Simulation summary

Within r2SCAN+U, NiPd4O5 in Ama2 is found to have a largest local moment of 1.58 μ_B, a μ0M of 0.00 T and a FM stabilisation energy against the most favourable competing order of -5.1 meV per magnetic atom.